With rev-vdW-DF2, we obtain for the neutral bromine self-interstitial in RuBr3 (ruthenium(III) bromide) (P6_3/mcm, No. 193) (24-atom cell) a mean density of states in a window of roughly ±0.4 eV centred on EF of 0.601 states/eV per atom.
Calculations on the (110) surface of Ti3FeRh2 (P4/mmm, No. 123) (6.2 Å film) with HSE06 yield an electron work function of 4.44 eV.
Calculations on the neutral oxygen vacancy (site 2 of 5) in Ca2VMnO7 (Cm, No. 8) (33-atom cell) with PBEsol yield a net spin magnetisation per cell of 8 μB and a max. atomic spin moment ms of 2.168 μB.
With HSE06, we obtain for the (110) surface of Pt2Ni5Ga2 (C2/m) (10.1 Å film) a theoretical band gap Eg of 0.00 eV.